Computed values

Task: estimate the PET-OMat-S+D3(BJ) (machine-learned potential) result for YScIn$_2$N$_4$ [#12].
Answer: lowest optical phonon at the zone centre (negative if imaginary) 119.6 cm⁻¹, mean lattice thermal conductivity at 300 K 8.388 W/(m K) and mean lattice thermal conductivity at 300 K with a single isotope of each element 8.392 W/(m K)

Task: estimate the rVV10 result for C$_2$HgN$_2$S$_2$ [#14].
Answer: lowest optical phonon at the zone centre (negative if imaginary) 20.11 cm⁻¹

Task: estimate the PET-MAD-S 1.6 (machine-learned potential) result for Si$_4$GeSn$_3$ [#3] (-1.2% uniaxial strain along [001]).
Answer: lowest optical phonon at the zone centre (negative if imaginary) 60.30 cm⁻¹

Task: estimate the vdW-DF3-opt2 result for Sc$_3$InO [#221].
Answer: lowest optical phonon at the zone centre (negative if imaginary) 151.7 cm⁻¹

Task: estimate the GFN1-xTB (tight binding) result for GeSi$_2$ [#156].
Answer: lowest optical phonon at the zone centre (negative if imaginary) 44.53 cm⁻¹

Task: estimate the r²SCAN result for AgHg2AlTe4 [I-42m] (at 3 GPa).
Answer: lowest optical phonon at the zone centre (negative if imaginary) 12.65 cm⁻¹

Q: What does MACE-MPA-0 (machine-learned potential) give for BaLa$_2$Ga$_3$ [#123]?
A: The lowest optical phonon at the zone centre (negative if imaginary) is 52.92 cm⁻¹.

Q: What does GGA-PBEsol give for eta-AuSn$_4$ [#68] (-0.8% uniaxial strain along [001])?
A: The lowest optical phonon at the zone centre (negative if imaginary) is 31.90 cm⁻¹.

Task: estimate the PET-OMat-S+D3(BJ) (machine-learned potential) result for CdBe$_2$S$_2$Se [#21].
Answer: lowest optical phonon at the zone centre (negative if imaginary) -34.96 cm⁻¹

Q: What does r²SCAN give for Ni$_7$Cu [#225] (on the lattice of Ni7Ag)?
A: The lowest optical phonon at the zone centre (negative if imaginary) is 127.4 cm⁻¹.

Q: What does r²SCAN give for quaternary Heusler MnCoNiSn [#216]?
A: The lowest optical phonon at the zone centre (negative if imaginary) is 195.0 cm⁻¹.

Task: estimate the PET-OMat-S (machine-learned potential) result for Sr2ZnAgP2 [P-6m2].
Answer: lowest optical phonon at the zone centre (negative if imaginary) 62.96 cm⁻¹

Q: What does GGA-PBEsol give for TiZr$_3$O$_8$ [#121]?
A: The lowest optical phonon at the zone centre (negative if imaginary) is 98.09 cm⁻¹.

Task: estimate the LDA result for Ag$_2$Si [#71].
Answer: lowest optical phonon at the zone centre (negative if imaginary) 80.82 cm⁻¹

Task: estimate the r²SCAN result for Mg5Se2Te3 [R3m].
Answer: lowest optical phonon at the zone centre (negative if imaginary) 28.66 cm⁻¹

Q: What does GGA-PBEsol give for CuAl$_4$Si [#141]?
A: The lowest optical phonon at the zone centre (negative if imaginary) is 146.8 cm⁻¹, the resistivity from phonons at 300 K (in the basal plane) is 12.30 μΩ cm, the resistivity from phonons at 300 K (along c) is 12.67 μΩ cm, the electron-phonon coupling constant λ is 0.392 and the electrons' mean free path at 300 K is 10.65 nm.